First-principles data

Within r²SCAN, the (001) surface of marcasite-type OsP2 in Pnnm is found to have a surface formation energy of 2.06 J m⁻².

The (111) surface of half-Heusler NbRuSb was studied in r²SCAN (remark: may be polar), where its surface formation energy equals 1.98 J m⁻².

Within r2SCAN+rVV10, the (001) surface of As2TeS2 in C2/m, no. 12 is found to have a surface formation energy of 0.23 J m⁻².

The (111) surface of G-phase Ta6Co16Si7 was studied in r²SCAN, where its surface formation energy equals 2.85 J m⁻².